With DFT-HSE06, we obtain for the neutral scandium vacancy in Sc₂PdCu (P4/mmm) (simulation box of 32 atoms) a mean density of states in a window of roughly ±0.4 eV centred on EF of 0.551 states/eV per atom.